Compound & System & Theory & Remark & ΔE_seg for the most stable segregation site, bulk Ru substitutional reference (negative = attractive) [eV] \\
\hline
Ag segregated at the Σ7 (21-30)[0001] symmetric tilt grain boundary in hcp Ru & 1 solute atom per 0.61 nm² & DFT-PBEsol & the same calculation in r2SCAN missed its lab check & -1.45 \\